Computed values

Compound & Symmetry & Case & Theory & Remark & Result \\
\hline
InGaZnO4 quenched into the amorphous state at 3 K ps⁻¹ & - & O atom (bonded to 3 In and 1 Zn at 1.99 to 2.21 Å), defect-free, quenched sample 2 & LAK on r²SCAN geometries & such values missed their lab check; a learned potential made the glass & ¹⁷O quadrupolar coupling constant C_Q -1.69 MHz \\
solid Ta(NtBu)(NMe2)3 & - & molecular crystal, space group R-3, 2 formula units per primitive cell, hypothetical packing copied from the Nb analogue, an ordered model of a disordered crystal & rev-vdW-DF2 & this method missed its lab check on differences between like compounds & ΔZPE of sublimation -3.5 kJ/mol \\
[BaF(H2O)7]+ in water & - & distorted dodecahedral, singlet & ωB97M-V/SMD//B3LYP-D4 with no outer waters & - & HOMO energy -11.262 eV; lowest unoccupied molecular orbital (LUMO) energy (state may be diffuse) 0.263 eV; continuum-model energy of solvation -361.5 kJ/mol; total dipole moment (COM origin) 12.58 D \\
the gas-phase dissociative electron attachment e⁻ + InH2Et → InHEt⁻ + H & - & - & r²SCAN-D4//ωB97X-D3(BJ) & not checked against measurements & thermodynamic threshold energy at 0 K 1.65 eV \\
CsCu4Se3 & P4/mmm & r2SCAN structure & r²SCAN + Boltzmann transport with a constant relaxation time & this method missed its lab check on Hall coefficients for a constant mean free path; so anisotropic that a polycrystal's value can lie far from the mean & 295 K ordinary Hall coeff. (low field, B along a, − for electrons, + for holes) 6.70 ×10⁻¹⁰ m³/C; low-field ordinary Hall coeff. (295 K, B ∥ c, n-type negative) 4.68 ×10⁻¹⁰ m³/C; orientation-averaged normal Hall coefficient at 295 K (low field, negative for n-type conduction) 6.03 ×10⁻¹⁰ m³/C \\
thermal-mode ALD Ru on Ru(0001) (precursor: Ru(Me-amd)2(CO)2, co-reactant: (CH3)2NNH2) & - & doses: 10 Pa for 2 s then 100 Pa for 10 s, with 5 s purges, Me-amd: N,N'-dimethylacetamidinate & a mean-field microkinetic model on RPBE//rev-vdW-DF2 (worse than guessing on published processes) & this model missed its lab check; the model has no sink for the precursor's carbon, so any that stays limits growth; no growth of Ru, with solid C favoured; that may be false, as this functional puts deposition too far uphill & net Ru deposition per ALD cycle at 100 °C 0.00 atoms/nm²; net Ru deposition per ALD cycle at 200 °C 0.00 atoms/nm² \\
O vacancy with added NH near the interface of amorphous HfO2 on amorphous InGaZn4O7 & - & 0.2 Å into the amorphous HfO2 from interface 1 & DFT-HSE06 & one site in one model; includes a wider rearrangement of the stack; the passivant doesn't stay bonded at the defect; not checked against measurements & NH binding energy (positive = bound) vs. the free radical, charge state +1 before and after 3.12 eV \\
bare anatase TiO2(101) slab & - & ordered monolayer of the phosphonic acid C11H25O4P (R-PO(OH)2 → RPO3H* + H*, R = 11-hydroxyundecyl, H* on a surface anion), 5.17 molecules per nm², 2 per cell & rev-vdW-DF2 & this kind of calculation missed its lab check; such changes were mostly too negative; protons moved, so the layer isn't quite the equation's product & coating-induced vacuum level shift without band bending -0.81 eV \\